gaseous Ru(acac)(cod), name: (acetylacetonato)(1,5-cyclooctadiene)ruthenium | r2SCAN-D4//ωB97X-D3(BJ) (remark: not checked against measurements) | vertical IE: 6.50 eV | IP_ad: 6.29 eV | vertical first electron affinity: 0.98 eV | AEA: 1.10 eV | E(neutral) − E(anion) at the anion's equilibrium geometry: 1.15 eV
gaseous InH(OMe), name: hydrido(methoxo)indium | B2GP-PLYP-D3(BJ)//ωB97X-D3(BJ) (remark: not checked against measurements) | vertical IE: 7.89 eV | IP_ad: 6.95 eV | vertical first electron affinity: 1.33 eV | AEA: 1.80 eV | E(neutral) − E(anion) at the anion's equilibrium geometry: 2.11 eV